When GaZr₄C₂P (P-6m2) is calculated with PBEsol, the energy of formation is -0.98 eV per atom.
We ran MACE-MPA-0 (machine-learned potential) on PtMn₂B₂ (Cmmm) (remark: doubtful: it relaxed to a cell whose proportions differ from the given one's by over 8%) and found that its energy of formation is -0.43 eV per atom.
We ran PET-MAD-S 1.6 (machine-learned potential) on SrGeTe₂ (R-3m) and found that its energy of formation is -0.97 eV per atom.
When TaZr₂C₂N (I4/mmm) is calculated with BEEF-vdW, the energy of formation is -0.96 eV per atom.
When Na2AgAuTe2 (P-6m2) is calculated with LDA (remark: doubtful: it includes the strain energy of another functional's geometry), the energy of formation is -0.47 eV per atom.
When Mg₅Be₃S₆Se₂ (P3m1) is calculated with PBEsol, the energy of formation is -1.15 eV per atom.
We ran PBEsol on TaSi (Pnma) and found that its energy of formation is -0.47 eV per atom.
We ran PBEsol on Ca3Hf2PbO9 (P-3m1) and found that its energy of formation is -2.69 eV per atom.
When Na₂CsSbSe₃S (Cm) is calculated with PET-OMat-S (machine-learned potential), the energy of formation is -0.81 eV per atom.
We ran SevenNet-l3i5 (machine-learned potential) on CdPbCaO₂Cl₂ (Cm) and found that its energy of formation is -1.69 eV per atom.
We ran AM05 on InScYMg (F-43m) and found that its energy of formation is -0.34 eV per atom.
When AlLa₂CaO (P4/mmm) is calculated with LAK, the energy of formation is -1.47 eV per atom.